DFT results

DFT-LDA run on WMo2CrC4 (Pmm2), Pmm2 order with 67% unlike pairs (remark: doubtful: it includes the strain energy of another functional's geometry) finished: ΔE relative to the Pmm2 ordered structure (44% unlike pairs) = 6.900 meV/atom